First-principles data

r²SCAN predicts that Ba3RhC4 [C2/m] has a modulus of rigidity (G) of 16.7 GPa, a tensile modulus of 44.7 GPa, a negative ratio of transverse to axial strain of 0.34, a crystal density of 5.36 g/cc, a bulk modulus (K) of 44.9 GPa and a universal anisotropy index A^U of 5.8.